Computed values

cubic TaC [Fm-3m, #225], freestanding 1.34 nm thick membrane with (100) surface orientation, made, number of atomic layers: 6, T: 300 K, transport axis: [001] | RPBE on rescaled r²SCAN geometries (remark: not checked against measurements) | width-normalized ballistic conductance at ΔE_F = -0.2 eV: 14.4 G₀/nm | width-normalized ballistic conductance at ΔE_F = -0.1 eV: 14.7 G₀/nm | width-normalized ballistic conductance at ΔE_F = +0.1 eV: 15.2 G₀/nm | width-normalized ballistic conductance at ΔE_F = +0.2 eV: 16.5 G₀/nm
tetragonal NbAs [I4_1md, #109], freestanding 2.95 nm thick membrane with (001) surface orientation, made, non-symmetric slab, 20 layers of atoms, niobium-terminated upper face decorated with ordered nitrogen adatoms (8.3 nm⁻²), at 300 K, current parallel to the less resistive <100> axis in the film plane | RPBE on rescaled r²SCAN geometries (remark: not checked against measurements) | width-normalized ballistic conductance at ΔE_F = -0.2 eV: 12.6 G₀/nm | width-normalized ballistic conductance at ΔE_F = -0.1 eV: 11.9 G₀/nm | width-normalized ballistic conductance at ΔE_F = +0.1 eV: 6.10 G₀/nm | width-normalized ballistic conductance at ΔE_F = +0.2 eV: 6.34 G₀/nm
orthorhombic HfSi2 [Cmcm, #63], freestanding 1.09 nm thick membrane with (001) surface orientation, made, number of atomic layers: 6, T: 300 K, transport axis: [100] | PBEsol on rescaled r²SCAN geometries (remark: not checked against measurements) | ballistic conductance normalised to width: 5.05 G₀/nm | Sharvin conductance per unit area: 0.361 ×10¹⁵ S/m² | ballistic conductance per unit area normalised by its bulk value: 0.963 | conductivity ratio σ/σ_bulk assuming equal, constant relaxation times: 0.835
orthorhombic TiSi2 [Fddd, #70], freestanding 2.98 nm thick membrane with (001) surface orientation, made, short axis a, long axis c, 14 layers of atoms, ordered H adsorption on the top surface only, areal density 5.1 at./nm², temperature 300 K, transport direction [1-10] | r2SCAN (remark: not checked against measurements) | width-normalized ballistic conductance at ΔE_F = -0.2 eV: 19.7 G₀/nm | width-normalized ballistic conductance at ΔE_F = -0.1 eV: 18.6 G₀/nm | width-normalized ballistic conductance at ΔE_F = +0.1 eV: 16.9 G₀/nm | width-normalized ballistic conductance at ΔE_F = +0.2 eV: 17.4 G₀/nm
NbP [I41md], free-standing 1.09 nm thick (112) film, 10 atomic layers, unlike faces with the top one Nb-terminated, with 3.4 O atoms/nm² adsorbed in an ordered layer on the top face, 300 K, current along [1-10] | PBEsol + non-self-consistent spin-orbit coupling on rescaled r²SCAN geometries (remark: not checked against measurements) | ballistic conductance normalised to width: 2.05 G₀/nm | Sharvin conductance per unit area: 0.146 ×10¹⁵ S/m² | ballistic conductance per unit area normalised by its bulk value: 2.26 | conductivity ratio σ/σ_bulk assuming equal, constant relaxation times: 0.768
orthorhombic PdSi [Pnma, #62], freestanding 0.86 nm thick membrane with (010) surface orientation, made, number of atomic layers: 5, T: 300 K, transport axis: [100] | RPBE on rescaled r²SCAN geometries (remark: not checked against measurements) | width-normalized ballistic conductance at ΔE_F = -0.2 eV: 5.82 G₀/nm | width-normalized ballistic conductance at ΔE_F = -0.1 eV: 5.91 G₀/nm | width-normalized ballistic conductance at ΔE_F = +0.1 eV: 5.01 G₀/nm | width-normalized ballistic conductance at ΔE_F = +0.2 eV: 4.06 G₀/nm
tetragonal HfAl3 [I4/mmm, #139], freestanding 1.41 nm thick membrane with (112) surface orientation, made, TiAl3-type structure, 6 atomic layers, 300 K, conduction along [11-1] | PBEsol + non-self-consistent spin-orbit coupling on rescaled r²SCAN geometries (remark: not checked against measurements) | width-normalized ballistic conductance at ΔE_F = -0.2 eV: 6.72 G₀/nm | width-normalized ballistic conductance at ΔE_F = -0.1 eV: 6.42 G₀/nm | width-normalized ballistic conductance at ΔE_F = +0.1 eV: 6.75 G₀/nm | width-normalized ballistic conductance at ΔE_F = +0.2 eV: 6.17 G₀/nm
cubic AlOs [Pm-3m, #221], freestanding 3.03 nm thick membrane with (111) surface orientation, made, 35 atomic layers thick, Al-terminated top and bottom, current in the [1-21] direction at 300 K | r2SCAN (remark: not checked against measurements) | width-normalized ballistic conductance at ΔE_F = -0.2 eV: 35.9 G₀/nm | width-normalized ballistic conductance at ΔE_F = -0.1 eV: 36.7 G₀/nm | width-normalized ballistic conductance at ΔE_F = +0.1 eV: 31.2 G₀/nm | width-normalized ballistic conductance at ΔE_F = +0.2 eV: 29.9 G₀/nm
cubic TaN [Fm-3m, #225], freestanding 1.87 nm thick membrane with (110) surface orientation, made, number of atomic layers: 12, T: 300 K, transport axis: [1-10] | r2SCAN (remark: not checked against measurements; magnetic here, unlike the bulk, perhaps spuriously) | width-normalized ballistic conductance at ΔE_F = -0.2 eV: 12.3 G₀/nm | width-normalized ballistic conductance at ΔE_F = -0.1 eV: 12.3 G₀/nm | width-normalized ballistic conductance at ΔE_F = +0.1 eV: 12.7 G₀/nm | width-normalized ballistic conductance at ΔE_F = +0.2 eV: 14.1 G₀/nm
cubic Mo3Si [Pm-3n, #223], freestanding 1.16 nm thick membrane with (100) surface orientation, made, 9 atomic planes, Mo/Si termination top and bottom, 300 K, I ∥ less conductive in-plane <100> axis | PBEsol + non-self-consistent spin-orbit coupling on rescaled r²SCAN geometries (remark: not checked against measurements) | ballistic conductance normalised to width: 10.1 G₀/nm | Sharvin conductance per unit area: 0.677 ×10¹⁵ S/m² | ballistic conductance per unit area normalised by its bulk value: 0.841 | conductivity ratio σ/σ_bulk assuming equal, constant relaxation times: 0.544
trigonal Al3Pd2 [P-3m1, #164], freestanding 0.21 nm thick membrane with (11-20) surface orientation, made, 1 atom thick, at 300 K, current in the [0001] direction | RPBE on rescaled r²SCAN geometries (remark: not checked against measurements) | ballistic conductance normalised to width: 3.61 G₀/nm | Sharvin conductance per unit area: 1.31 ×10¹⁵ S/m² | ballistic conductance per unit area normalised by its bulk value: 2.87 | conductivity ratio σ/σ_bulk assuming equal, constant relaxation times: 2.76
orthorhombic IrSi [Pnma, #62], freestanding 1.94 nm thick membrane with (100) surface orientation, made, 21-atomic-layer slab, both surfaces Si-terminated, unrelaxed spacing of 1.00 Å to the subsurface Ir layer, T = 300 K, transport along [001] | PBEsol + non-self-consistent spin-orbit coupling on rescaled r²SCAN geometries (remark: not checked against measurements) | ballistic conductance normalised to width: 9.29 G₀/nm | Sharvin conductance per unit area: 0.372 ×10¹⁵ S/m² | ballistic conductance per unit area normalised by its bulk value: 1.19 | conductivity ratio σ/σ_bulk assuming equal, constant relaxation times: 1.10
hexagonal IrAl3 [P6_3/mmc, #194], freestanding 1.16 nm thick membrane with (0001) surface orientation, made, atomic layers: 9, termination: Al on Al/Ir (both surfaces), as-cut outer layer spacing: 1.32 Å, temperature: 300 K, current direction: [11-20] | RPBE on rescaled r²SCAN geometries (remark: not checked against measurements) | width-normalized ballistic conductance at ΔE_F = -0.2 eV: 7.07 G₀/nm | width-normalized ballistic conductance at ΔE_F = -0.1 eV: 6.61 G₀/nm | width-normalized ballistic conductance at ΔE_F = +0.1 eV: 5.41 G₀/nm | width-normalized ballistic conductance at ΔE_F = +0.2 eV: 5.12 G₀/nm
cubic CoSi [P2_13, #198], freestanding 0.76 nm thick membrane with (111) surface orientation, made, non-symmetric slab of 12 atomic layers, top terminated by Co at 0.71 Å above the next Si plane, ordered F adsorbate layer at 3 atoms/nm² on that face, 300 K, conduction along [1-21] | r2SCAN (remark: not checked against measurements; magnetic here, unlike the bulk, perhaps spuriously; functionals differ widely on its moments) | ballistic conductance normalised to width: 1.80 G₀/nm | Sharvin conductance per unit area: 0.184 ×10¹⁵ S/m² | ballistic conductance per unit area normalised by its bulk value: 2.77 | conductivity ratio σ/σ_bulk assuming equal, constant relaxation times: 3.70 | majority-spin fraction of the ballistic conductance: 86 % | ballistic conductance relative to the clean film along the same crystal direction: 1.02
tetragonal Mo2N [I4_1/amd, #141], freestanding 1.19 nm thick membrane with (001) surface orientation, made, 18 atomic layers, 300 K, current along the in-plane ⟨100⟩ axis of higher conductance | PBEsol + non-self-consistent spin-orbit coupling on rescaled r²SCAN geometries (remark: not checked against measurements) | ballistic conductance normalised to width: 10.4 G₀/nm | Sharvin conductance per unit area: 0.681 ×10¹⁵ S/m² | ballistic conductance per unit area normalised by its bulk value: 0.723 | conductivity ratio σ/σ_bulk assuming equal, constant relaxation times: 0.743
tetragonal Pt2Si [I4/mmm, #139], freestanding 1.89 nm thick membrane with (001) surface orientation, made, 13 atomic layers thick, Si-terminated top and bottom, current in the [010] direction at 300 K | PBEsol + non-self-consistent spin-orbit coupling on rescaled r²SCAN geometries (remark: not checked against measurements) | width-normalized ballistic conductance at ΔE_F = -0.2 eV: 9.29 G₀/nm | width-normalized ballistic conductance at ΔE_F = -0.1 eV: 9.51 G₀/nm | width-normalized ballistic conductance at ΔE_F = +0.1 eV: 9.07 G₀/nm | width-normalized ballistic conductance at ΔE_F = +0.2 eV: 8.42 G₀/nm